{"compound": "6H-RbMgF₃", "system": "self-localized hole", "method": "r2SCAN", "trapping energy [eV]": 1.78, "level above valence band [eV]": 4.28, "distortion energy [eV]": 2.50}
{"compound": "monoclinic CaTe₂O₅", "space_group": "P2₁/c", "system": "Teᵢ", "method": "r2SCAN with HSE06 band edges", "unpaired electrons (charge +4)": 0.00, "unpaired electrons (charge +2)": 0.00, "unpaired electrons (charge 0)": 0.00, "unpaired electrons (charge -1)": 1, "unpaired electrons (charge -2)": 0.00}
{"compound": "MgTi₀.₃₇₅Ge₀.₆₂₅O₃", "space_group": "R3̄", "system": "random substitutional alloy", "method": "r2SCAN", "mixing energy [meV/atom]": 14.4, "interaction parameter [eV per shared site]": 0.307, "density [g/cm³]": 4.55, "volume above Vegard's law [%]": 0.1}
{"compound": "monoclinic Sn₃(P₂O₇)₂ (111̄) surface", "space_group": "P2₁/c", "system": "top layer O, then SnO, P and SnO, from the bulk band edges", "method": "r2SCAN", "electron affinity [eV]": 3.1}
{"compound": "BaPdS2", "space_group": "Cmcm", "system": "S vacancy", "method": "r2SCAN+rVV10 with HSE06 band edges", "remark": "further charges may be stable", "transition level above valence band (+1/0) [eV]": 0.56, "transition level below conduction band (+1/0) [eV]": 0.63}
{"compound": "monoclinic BiIn₃Te₆", "space_group": "P2₁/m", "system": "Te(Bi), growth conditions giving the lowest defect formation energy", "method": "r2SCAN+rVV10 with HSE06 band edges", "remark": "further charges may be stable", "formation energy with Fermi level at valence band top (charge +1) [eV]": 0.00}
{"compound": "tetragonal CdGeN₂ (101) surface", "space_group": "I4̄2d", "system": "top layer half a plane of N, then Cd", "method": "r2SCAN", "filled surface states above valence top [eV]": 0.28, "tensile surface stress averaged over directions [N/m]": -0.1}
{"compound": "TiN", "system": "Ru–vacancy pair moving on the Ti sublattice", "method": "r2SCAN", "remark": "The lowest form has the vacancy as far from the guest as the definition allows, so they may repel, and be kept together only by the definition", "migration barrier (in all three dimensions) [eV]": 3.63, "top of the highest hop in which the guest moves [eV]": 3.05}
{"compound": "GaAs", "space_group": "F-43m", "system": "Al migration by the interstitial mechanism, zinc-blende, charge +1", "method": "HSE06", "migration barrier (in all three dimensions) [eV]": 1.45}
{"compound": "AgC3N2H6S", "space_group": "P-1", "system": "O on N's site, site 2i at 0.4 0.26 0.93, in equilibrium with the phases into which the crystal would decompose", "method": "r2SCAN+rVV10 with HSE06 band edges", "remark": "further charges may be stable", "formation energy with Fermi level in mid gap [eV]": 1.77}
{"compound": "NaP15", "space_group": "P-1", "system": "Ge on P's site, site 2i at 0.34 0.69 0.93", "method": "HSE06", "transition level above valence band (+1/0) [eV]": 0.48, "transition level below conduction band (+1/0) [eV]": 1.56, "transition level above valence band (0/-1) [eV]": 0.81, "transition level below conduction band (0/-1) [eV]": 1.23}
{"compound": "tetragonal Ba₃InSe₄Br", "space_group": "I4/mcm", "system": "Hᵢ, growth conditions giving the lowest defect formation energy", "method": "r2SCAN+rVV10 with HSE06 band edges", "formation energy with Fermi level in mid gap [eV]": 1.61}
{"compound": "orthorhombic Cu₂MgSiSe₂S₂", "space_group": "Fmm2", "system": "V(Se)", "method": "DD-RSH-CAM", "transition level above valence band (+2/0) [eV]": 0.55, "transition level below conduction band (+2/0) [eV]": 2.45}
{"compound": "orthorhombic BiSc₆S₄ (001) surface", "space_group": "Cmcm", "system": "top layer BiSc, then Sc and, on the other side, top layer Sc, then S", "method": "r2SCAN", "mean surface energy [J/m²]": 1.13, "mean tensile surface stress averaged over directions [N/m]": 1.4}
{"compound": "monoclinic Ge(SeO₃)₂", "space_group": "P2₁/c", "system": "As(Ge)", "method": "r2SCAN with HSE06 band edges", "transition level above valence band (+1/-1) [eV]": 3.63, "transition level below conduction band (+1/-1) [eV]": 2.20}
{"compound": "Ba2NbWO6", "space_group": "Fm-3m", "system": "neutral W vacancy, W-rich", "method": "r2SCAN+U", "formation energy [eV]": 0.5}
{"compound": "GaP (110) surface", "system": "top layer GaP, then GaP", "method": "r2SCAN", "empty surface states below conduction bottom [eV]": 0.52, "tensile surface stress averaged over directions [N/m]": 0.6}
{"compound": "cubic ordered InAs₀.₈₇₅P₀.₁₂₅", "space_group": "F4̄3m", "system": "migration of the In vacancy, ion charge: 3, path: the easiest", "method": "r2SCAN+rVV10 on a learned potential's paths", "migration barrier [eV]": 1.61}
{"compound": "rhombohedral Sc₄PtAg₂In (0001) surface", "space_group": "R3̄m", "system": "top layer Sc, then Pt", "method": "r2SCAN", "work function [eV]": 2.9}
{"compound": "beta-Y(BH₄)₃", "system": "Zr(Y), in equilibrium with the host's decomposition products", "method": "r2SCAN with HSE06 band edges", "remark": "further charges may be stable", "formation energy with Fermi level at valence band top (charge +1) [eV]": -0.88, "formation energy with Fermi level at valence band top (charge 0) [eV]": 3.29, "formation energy with Fermi level at valence band top (charge -1) [eV]": 8.99, "formation energy with Fermi level at valence band top (charge -2) [eV]": 15.85}
{"compound": "cubic Li₃Pd (100) surface", "space_group": "Fm3̄m", "system": "top layer half a plane of Li, then LiPd", "method": "r2SCAN", "work function [eV]": 2.9}
{"compound": "orthorhombic antiperovskite Sr₃SiO", "system": "Hᵢ", "method": "DD-RSH-CAM", "remark": "further charges may be stable", "transition level above valence band (+1/-1) [eV]": 0.59, "transition level below conduction band (+1/-1) [eV]": 0.06}
{"compound": "LaPS4", "space_group": "I41/acd", "system": "Cl on S's site, site 32g at 0.1 0.11 0.0", "method": "r2SCAN+rVV10 with HSE06 band edges", "emission width at 300 K (hole capture at charge 0) [eV]": 0.60}
{"compound": "orthorhombic YNiGa₄", "space_group": "Cmcm", "system": "V(Ga) (q = 0), Wyckoff position 4c at (0, 0.57, 0.25), Ga-rich limit", "method": "r2SCAN", "unrelaxed formation energy [eV]": 1.02, "change of net moment [μB]": 0.0}
{"compound": "Bi2SeS2", "space_group": "R-3m", "system": "(0001) surface, ending in S over Bi, from the bulk band edges", "method": "HSE06", "electron affinity [eV]": 5.2}
{"compound": "KB21H18", "space_group": "C2", "system": "H vacancy, site 4c at 0.24 0.78 0.23", "method": "HSE06", "transition level above valence band (+1/0) [eV]": 3.02, "transition level below conduction band (+1/0) [eV]": 2.40, "transition level above valence band (0/-1) [eV]": 3.94, "transition level below conduction band (0/-1) [eV]": 1.48}
{"compound": "orthorhombic RhCuGa₂ (010) surface", "space_group": "Cmme", "system": "top layer RhGa, then CuGa and, on the other side, top layer CuGa, then RhGa", "method": "r2SCAN", "mean surface energy [J/m²]": 1.51, "mean tensile surface stress averaged over directions [N/m]": 2.8}
{"compound": "Y3Au3Bi4", "space_group": "I-43d", "system": "Au on Y's site", "method": "r2SCAN+rVV10 with HSE06 band edges", "remark": "further charges may be stable", "transition level above valence band (0/-1) [eV]": 0.01, "transition level below conduction band (0/-1) [eV]": 0.74, "transition level above valence band (-1/-2) [eV]": 0.03, "transition level below conduction band (-1/-2) [eV]": 0.72}
{"compound": "tetragonal LiCuO", "space_group": "I4/mmm", "system": "Cl(O)", "method": "DD-RSH-CAM", "transition level above valence band (+1/0) [eV]": 1.43, "transition level below conduction band (+1/0) [eV]": 1.66, "transition level above valence band (0/-1) [eV]": 2.54, "transition level below conduction band (0/-1) [eV]": 0.55}
{"compound": "orthorhombic MgGeN₂", "space_group": "Pna2₁", "system": "C(N), 4a site at (0.1, 0.14, 0.41)", "method": "r2SCAN with HSE06 band edges", "zero phonon line (electron capture at charge 0) [eV]": 2.14, "relaxation energy (electron capture at charge 0) [eV]": 0.59, "mean phonon energy (electron capture at charge 0) [meV]": 65, "lower bound on the Huang Rhys factor (electron capture at charge 0)": 9.2, "classical barrier to nonradiative capture (electron capture at charge 0) [eV]": 1.01, "emission peak if radiative (electron capture at charge 0) [eV]": 1.55}
{"compound": "rock-salt YP (100) surface", "space_group": "Fm3̄m", "system": "top layer YP, then YP", "method": "r2SCAN", "outer atoms move out from slab middle (Y) [Å]": -0.10, "outer atoms move out from slab middle (P) [Å]": 0.04}
{"compound": "Mo₀.₈₇₅W₀.₁₂₅O₃", "space_group": "P2₁/c", "system": "random substitutional alloy", "method": "r2SCAN", "volume [Å³/atom]": 13}